Computed values

Compound	Space group	Case	Functional	Result	experiment
Cs3Fe2F9	P63/mmc	-	r²SCAN+U	density 4.40 g/cm³; E_hull (compound itself excluded from the hull) 0 meV/atom	-
FeSn(BO3)2	No. 148	-	r²SCAN+U	density 4.92 g/cm³; E_hull (compound itself excluded from the hull) -24 meV/atom	-
Fe14AlSi	No. 123	-	r2SCAN	density 7.41 g/cm³; E_hull (compound itself excluded from the hull) 11 meV/atom; crystal binding energy relative to isolated atoms 4.70 eV atom⁻¹; DOS at the Fermi level 0.53 per eV per atom	-
Hf3Zr6N	Cmc21	-	r2SCAN	density 8.60 g/cm³; E_hull (compound itself excluded from the hull) 24 meV/atom; crystal binding energy relative to isolated atoms 6.21 eV atom⁻¹; DOS at the Fermi level 0.67 per eV per atom	-
CdAl2O4	No. 148	-	r2SCAN	density 4.09 g/cm³; E_hull (compound itself excluded from the hull) 14 meV/atom; crystal binding energy relative to isolated atoms 5.51 eV atom⁻¹	-
La3MgN	No. 221	-	r²SCAN+rVV10	density 5.49 g/cm³; E_hull (compound itself excluded from the hull) -34 meV/atom; crystal binding energy relative to isolated atoms 4.59 eV atom⁻¹; DOS at the Fermi level 0.85 per eV per atom	-
α-Ca3N2	-	non-spin-polarized	r2SCAN	density 2.66 g/cm³; crystal binding energy relative to isolated atoms 4.13 eV atom⁻¹	Ca3N2 (α, Ia-3): density = 2.67 g/cm³ (X-ray)
Fe3Ni20B6	Fm-3m	-	r2SCAN	density 8.37 g/cm³; E_hull (compound itself excluded from the hull) -8 meV/atom; crystal binding energy relative to isolated atoms 5.21 eV atom⁻¹; DOS at the Fermi level 0.52 per eV per atom	-
ErMoC2	No. 62	-	r2SCAN	density 9.39 g/cm³; E_hull (compound itself excluded from the hull) 21 meV/atom; DOS at the Fermi level 0.35 per eV per atom	-
USnO	No. 129	-	HSE06+D3	density 10.25 g/cm³; E_hull (compound itself excluded from the hull) 130 meV/atom	-
LaSn5	No. 123	-	r²SCAN+rVV10	density 7.21 g/cm³; E_hull (compound itself excluded from the hull) 74 meV/atom; crystal binding energy relative to isolated atoms 3.93 eV atom⁻¹; DOS at the Fermi level 0.53 per eV per atom	-
TiSb2	No. 140	-	r²SCAN+rVV10	density 7.53 g/cm³; E_hull (compound itself excluded from the hull) -50 meV/atom; crystal binding energy relative to isolated atoms 3.95 eV atom⁻¹; DOS at the Fermi level 0.18 per eV per atom	-
V72CuGe23N24	No. 42	-	r2SCAN	density 6.76 g/cm³; E_hull (compound itself excluded from the hull) 18 meV/atom; crystal binding energy relative to isolated atoms 5.34 eV atom⁻¹; DOS at the Fermi level 0.61 per eV per atom	-
Ga4Ge2O8(OH)F3	No. 7	-	r2SCAN	density 5.27 g/cm³; E_hull (compound itself excluded from the hull) 3 meV/atom; crystal binding energy relative to isolated atoms 4.74 eV atom⁻¹	-
CaRhBi2	No. 129	-	r²SCAN+rVV10	density 9.20 g/cm³; E_hull (compound itself excluded from the hull) 32 meV/atom; crystal binding energy relative to isolated atoms 3.84 eV atom⁻¹; DOS at the Fermi level 0.51 per eV per atom	-
Y4CS3	I4/mmm	-	r2SCAN	density 4.77 g/cm³; E_hull (compound itself excluded from the hull) 62 meV/atom; crystal binding energy relative to isolated atoms 6.00 eV atom⁻¹; DOS at the Fermi level 0.30 per eV per atom	-
Ba3P2O6	R-3m	no spin	r2SCAN	density 5.01 g/cm³; crystal binding energy relative to isolated atoms 5.52 eV atom⁻¹	-
CuIn3Se5	No. 1	-	r2SCAN	density 5.41 g/cm³; E_hull (compound itself excluded from the hull) 5 meV/atom; crystal binding energy relative to isolated atoms 3.27 eV atom⁻¹	-
YCu2Ga2	No. 139	-	r2SCAN	density 6.99 g/cm³; E_hull (compound itself excluded from the hull) 10 meV/atom; crystal binding energy relative to isolated atoms 4.00 eV atom⁻¹; DOS at the Fermi level 0.46 per eV per atom	-
NbOBr2Cl	No. 5	-	r²SCAN+rVV10	density 4.01 g/cm³; E_hull (compound itself excluded from the hull) -1 meV/atom; crystal binding energy relative to isolated atoms 4.48 eV atom⁻¹	-
Ba4PdTaO8	No. 65	-	r2SCAN	density 7.10 g/cm³; crystal binding energy relative to isolated atoms 5.77 eV atom⁻¹	-
ordered Hf0.75Ti0.25C	No. 221	-	r2SCAN	density 10.95 g/cm³; E_hull (compound itself excluded from the hull) 47 meV/atom; crystal binding energy relative to isolated atoms 7.79 eV atom⁻¹; DOS at the Fermi level 0.12 per eV per atom	-
Y2ZrN3	No. 12	-	r2SCAN	density 6.33 g/cm³; E_hull (compound itself excluded from the hull) 3 meV/atom; crystal binding energy relative to isolated atoms 6.69 eV atom⁻¹; DOS at the Fermi level 0.18 per eV per atom	-
Sr3Nb2O7	No. 139	-	HSE06	density 5.60 g/cm³; E_hull (compound itself excluded from the hull) 60 meV/atom	-